Simulation summary

Calculations on the reaction Ti* + SiCl4(g) → [1 Si in Ti's place]* + TiCl4(g) at a top Ti atom (originally bonded to 5 O) on clean rutile TiO2(110) surface (cell area 1.15 nm²) with r²SCAN+rVV10 (remark: not checked against measurements; sensitive to the slab's thickness) yield a reaction energy of the conversion of -0.17 eV. With HSE06-D3(BJ)//r²SCAN+rVV10, we obtain for the reaction In* + NbCl5(g) → [1 Nb in In's place, with 2 Cl adsorbed]* + InCl3(g) at a top In atom (originally bonded to 5 O) on clean bixbyite In2O3(111) (cell area 1.78 nm²) (remark: not checked against measurements) a reaction energy of the conversion of -4.22 eV. Calculations on the reaction Ni* + HfCl4(g) → [1 Hf in Ni's place, with 2 Cl adsorbed]* + NiCl2(g) at a top Ni atom (originally bonded to 5 O) on clean NiO(100) slab (cell area 1.38 nm²) with ωB97M-V//r²SCAN+rVV10 (remark: not checked against measurements) yield a reaction energy of the conversion of -1.69 eV. Calculations on the reaction Hf* + 2 Al(CH3)3(g) → [2 Al in Hf's place, with 2 CH3 adsorbed]* + Hf(CH3)4(g) at a top Hf atom (originally bonded to 6 O) on bare m-HfO2(-111) surface (cell area 1.31 nm²) with r²SCAN+rVV10 (remark: not checked against measurements; a state may be metastable) yield a reaction energy of the conversion of -0.45 eV.